DFT results

compound	symmetry	system	theory	remark	result
the product complex of the gas-phase ligand exchange Mo(N(CH3)2)4 + Al(CH3)3 → Mo(N(CH3)2)3(CH3) + Al(N(CH3)2)(CH3)2	-	singlet	ωB97X-D3(BJ) (ωB97X-V for some structures)	spin-contaminated	entropy difference ΔS vs. free reactants (298 K, 1 bar) -221.6 J/(mol K)
hexagonal osmium	P6₃/mmc	Sb solute	RPBE on r²SCAN geometries	the same calculation in r2SCAN missed its lab check on differences between solutes	Q_vac (equilibrium, from the most stable site) 5.38 eV
orthorhombic intermetallic CaAg₂	Imma	-	LAK	not checked against measurements	Sharvin conductance per unit area through the (111) plane 0.531 ×10¹⁵ S/m²; orientation-averaged ballistic conductance per unit area 0.495 ×10¹⁵ S/m²
silicon dangling-bond defect with one germanium, one oxygen and one silicon neighbor close to the interface of SiO₂ on Si₀.₅Ge₀.₅(001) strained to the silicon lattice constant	-	0.7 Å into the Si0.5Ge0.5 from interface 2, total charge -1, reaction: Si-H → H in one of that atom's back bonds	HSE06	one path at one site in one model; a carrier stays in the bands, so the reacting atoms have another charge; this method missed its lab check	ΔE‡ (forward) 1.92 eV; back-reaction barrier, Eb,rev 0.07 eV; energy change of the reaction (products minus reactants) 1.85 eV